Computed values

Compound, Symmetry, Method, Remark, Result
Mg2ZrO4, "Pbam, #55", DFT-PBEsol, -, hole mass (harmonic mean over directions) 0.894 m_e; shear modulus (Hill average) 77.49 GPa; Young's modulus (Hill average) 196.5 GPa; Poisson's ratio (Hill average) 0.268; longitudinal speed of sound in a polycrystal 7.593 km/s
YSeF, "P-6m2, #187", HLE16, -, hole mass (harmonic mean over directions) 0.704 m_e
Ba2ScO3Cl, "P4/nmm, #129", DFT (r2SCAN), -, hole mass (harmonic mean over directions) 2.246 m_e
Cs2PdS2, "Immm, #71", mBEEF, doubtful, hole mass (harmonic mean over directions) 1.486 m_e
Sc2CaSnO6, "R3, #146", DFT (LDA), -, hole mass (harmonic mean over directions) 2.781 m_e
BeZn4Se5, "I-4, #82", MS2, -, hole mass (harmonic mean over directions) 0.315 m_e
Na3LiCu4S4, "C2/m, #12", DFT (r2SCAN), -, hole mass (harmonic mean over directions) 0.310 m_e; highest zone-centre vibration of the computed cell 346.5 cm⁻¹; energy of mixing from NaCuS and LiCuS in the P63/mmc structure 7.296 meV/atom
Cu2CdTiS4, I-42m, DFT-PBEsol, doubtful, hole mass (harmonic mean over directions) 1.021 m_e